First-principles data

the gas-phase insertion WH2Cp2 + SiF2 → WH(SiHF2)Cp2 was studied in ωB97X-D3(BJ), where its Hirshfeld charge on the W in the product equals 0.15 e and its Hirshfeld charge on the Si in the product equals 0.28 e. Within ωB97X-D3(BJ), the gas-phase addition WOCl4 + HCOOH → W(HCOO)(OH)Cl4 is found to have a Hirshfeld charge on the W in the product of 0.69 e.